According to r2SCAN+rVV10, a shorted thin-film capacitor of wurtzite-structured Ga0.67Sc0.33N(0001) with Si-terminated NiSi2(111) as top and bottom electrodes (8 cation planes thick, ordered alloy with zigzag chains of the rarer cation, fluorite-type NiSi2 strained to fit the film, abrupt single-domain model, at the interface that the polarization points toward) (remark: not checked against measurements) has an interfacial Sc–Ni contact density (Sc in the film, Ni in the electrode) of 1.2 per nm², a shortest Sc(film)–Ni(electrode) distance of 2.89 Å and an interatomic distance averaged over Sc(film)···Ni(electrode) contacts of 2.89 Å. According to r2SCAN+rVV10, a shorted thin-film capacitor of wurtzite-structured Ga0.67Sc0.33N(0001) with Ni-terminated NiAl(001) as top and bottom electrodes (8 cation planes thick, ordered alloy with zigzag chains of the rarer cation, CsCl-type NiAl strained to fit the film, abrupt single-domain model, at the interface that the polarization points toward) (remark: not checked against measurements) has an interfacial Sc–Ni contact density (Sc in the film, Ni in the electrode) of 11.7 per nm², a shortest Sc(film)–Ni(electrode) distance of 2.58 Å, an interatomic distance averaged over Sc(film)···Ni(electrode) contacts of 2.92 Å, an interfacial Sc–Al contact density (Sc in the film, Al in the electrode) of 1.2 per nm², a shortest Sc(film)–Al(electrode) distance of 3.19 Å and an interatomic distance averaged over Sc(film)···Al(electrode) contacts of 3.19 Å.